Computed values

Compound; Symmetry; System; Theory; Remark; Result
zinc-blende SiGe; F-43m, cubic; technetium-on-silicon substitution, ordered alloy, lowest-energy configuration for each charge state; DFT-HSE06; not checked against measurements; "CTL (0/-1) referenced to the valence band edge, cell volume changed hydrostatically by -1.5% 0.421 eV; CTL (0/-1) referenced to the valence band edge, cell volume changed hydrostatically by +1.5% 0.432 eV; ε(0/-1) − E_VBM at -2% (001) biaxial strain, lowest-energy orientation 0.354 eV; ε(0/-1) − E_VBM at +2% (001) biaxial strain, lowest-energy orientation 0.281 eV; thermodynamic transition level (0/-1) relative to the valence band maximum, uniaxial stress along [110] giving -1% strain, energetically preferred orientation 0.362 eV; thermodynamic transition level (0/-1) relative to the valence band maximum, uniaxial stress along [110] giving +1% strain, energetically preferred orientation 0.392 eV"
β-Ga2O3; C2/m; Al on Ga's site next to Be on Ga's site, charge 0, spin 1/2, on the Ga site with 4 O at a mean 1.84 Å and the Ga site with 6 O at a mean 2.00 Å, about C1 symmetry; PBEsol on HSE06 geometries; -; "N↑ − N↓ summed over all Al atoms 0.00 electrons; N↑ − N↓ summed over all Be atoms -0.01 electrons; N↑ − N↓ summed over all Ga atoms -0.01 electrons; N↑ − N↓ summed over all O atoms 1.02 electrons"
hydrolytic cleavage of the silicon–germanium bond of the SiGe model compound Si(GeH3)2(OH)-GeH3 facilitated by aqueous NH3; -; 1 M etchant, +3 explicit H2O, direct reaction, no adduct formed; ωB97M-V/C-PCM//B3LYP-D4; "this method missed its lab check; ωB97M-V's barriers for Ge and SiGe are far above those from measured etch rates"; "ΔG‡ at 25 °C (maximum rise in G from the reactants or any prior minimum) 54.2 kJ mol⁻¹; log10 of the Eyring rate constant per bond (s⁻¹) at 25 °C and 1 M etchant 3.3"
(001)-oriented monoclinic P21/c ZrO2 between two O-ended RuO2(100) electrodes, short-circuited; -; 8 cation planes thick, clamped to the polar phase's lattice, twofold axis a along the polar phase's long axis, rutile RuO2 strained to fit the film, abrupt single-domain model, planes counted from an interface, mean of both sides; r²SCAN+rVV10; "not checked against measurements; an electrode reconstructed"; "avg. cation Bader charge, cation plane no. 1 2.64 e; avg. cation Bader charge, cation plane no. 2 2.67 e; avg. cation Bader charge, cation plane no. 3 2.67 e; avg. cation Bader charge, cation plane no. 4 2.67 e"
clean Si(001)-2×1; -; "band of the scissor of GeH2 bonded to C and Si (mixed with the rock of CH3 bonded to Ge; one mode per cell) at the reacting site after the step GeH3CH3(g) → GeH2CH3* + H* (at the two atoms of one dimer (bare Si and bare Si)), 2.4 nm² cell"; DFT-PBEsol; "not checked against measurements; the product may have lower forms"; IR intensity per cell with the field normal to the surface 0.5 km/mol
hydroxylated wurtzite ZnO(0001), with 5.6 bridging OH per nm²; -; "reaction O-Ga(NMe2)2* + H2O → O-Ga(NMe2)(OH)* + HNMe2 (co-reactant's ligand exchange; following O-H* + Ga(NMe2)3 → O-Ga(NMe2)2* + HNMe2; the grafted Ga is bonded to one O and one OH of the surface), 1.08 nm² cell"; r²SCAN+rVV10; "not checked against measurements; the polar slab has an unscreened field"; "reactant adsorption energy (negative if bound) -1.35 eV; ΔE_rxn from the separated reactants to the separated products -0.42 eV; product-complex energy relative to the separated reactants (products adsorbed, not yet desorbed) -0.75 eV; E_des of the gaseous product 0.33 eV"
amorphous indium gallium zinc oxide with an atomic ratio of In:Ga:Zn = 2:1:3; -; "Zn atom (bonded to 4 O; 2.49 Å from the defect) at an O vacancy (charge 0; the missing O was bonded to 1 In and 2 Zn; nearest metals Zn at 1.2 Å, In at 1.8 Å, Zn at 2.5 Å, Zn at 3.3 Å and Zn at 3.3 Å)"; HSE06 on r²SCAN geometries; "such values missed their lab check; a learned potential made the glass; the sign means little, as η is near 1"; C_Q (e²qQ/h) of ⁶⁷Zn 26.1 MHz
IrSi (iridium monosilicide); Pnma, orthorhombic; diffusion of interstitial phosphorus, at the energy minimum P displaces one Si atom and sits on its lattice site; PBEsol on rescaled r²SCAN geometries; "not checked against measurements; the lowest interstitial has a host atom off its site, which may take a high barrier to reach; in the undisturbed crystal it would dissolve less, bind to vacancies more strongly and perhaps move faster; one hop wasn't confirmed by a DFT saddle, so a barrier may be higher"; "diffusion barrier along [010] without ZPE correction 1.12 eV; activation energy for migration parallel to [010] including r2SCAN zero-point energy 1.10 eV"
TiSi2; Cmcm; K migration by the vacancy mechanism, on Si's site, paired with a vacancy of Si, axes a < c < b; PBEsol on r²SCAN geometries; the same calculation in r2SCAN missed its lab check; Ea for diffusion at constant cv 0.34 eV
a-Ga-Zn-O (cation ratio Ga:Zn = 2:1); -; "O atom (neighbours Ga at 1.83 Å (which has 3 O), Zn at 1.90 Å (4 O), Zn at 1.97 Å (4 O); 1.8 Å from the defect) at an O vacancy with one H 3.5 Å away (charge -1; as H on metal; the missing O was bonded to 2 Ga and 1 Zn; the metals nearest to the vacant site are Ga at 1.3 Å, Ga at 1.8 Å, Zn at 2.1 Å, Ga at 3.2 Å and Ga at 3.5 Å)"; LAK ΔSCF on r²SCAN geometries; "not checked against measurements; a learned potential made the glass; metals trap two of the electrons; without the cell's charged background, about 0.2 eV higher per unit of positive charge"; core-electron binding energy shift ΔCEBE of O 1s from the O mean in the defect-free film -1.32 eV
4H-SiC; P63mc; Mg on Si's site next to Ti on Si's site, on the quasi-cubic site of Si and the quasi-cubic site of Si, net spin 1 μB at charge -1 and 0 μB at charge -2; DFT-r2SCAN; -; "generalized coordinate change ΔQ, charge states -1/-2 0.66 amu^½ Å; largest atomic displacement between the -1 and -2 charge states 0.06 Å"
gas-phase protolysis Cu(dmap)2 + N2H4 → Cu(NH2NH)(dmap) + Hdmap; -; Hdmap: 1-dimethylamino-2-propanol, dmap: 1-dimethylamino-2-propoxide; ωB97M-V//ωB97X-D3(BJ); this method missed its lab check on transition metals' reaction enthalpies; "reaction enthalpy ΔHr (298 K) 97.0 kJ mol⁻¹; reaction Gibbs energy ΔrG at 100 °C and 1 bar 78.6 kJ mol⁻¹; reaction Gibbs energy ΔrG at 200 °C and 1 bar 73.6 kJ mol⁻¹; reaction Gibbs energy ΔrG at 300 °C and 1 bar 68.5 kJ mol⁻¹; reaction Gibbs energy ΔrG at 400 °C and 1 bar 63.4 kJ mol⁻¹"